Simulation summary

| Crystal | Symmetry | System | Method | Result |
|---|---|---|---|---|
| NaCuSe | Cmme | (001) biaxial strain, ε = -2% | DFT (PBEsol) | maximum first-shell Cu–neighbour separation r$_{max}$ 2.247 Å; perpendicular strain ε$_{⊥}$ along the (001) normal 4.259 % |
| Pt$_{8}$Cu$_{3}$AgGa$_{4}$ | Immm | - | r2SCAN meta-GGA | maximum first-shell Cu–neighbour separation r$_{max}$ 2.961 Å |